ScPdSb, (110) slab, about 9 Å thick (on the ordered crystal's own axes), with Ga for the outermost Sb
functional: PBEsol
theoretical electronic band gap: 0.00 eV

Th2Cd [I4/mcm]
functional: r²SCAN+SOC
DOS within ~0.4 eV of E_F: 1.037 states/eV per atom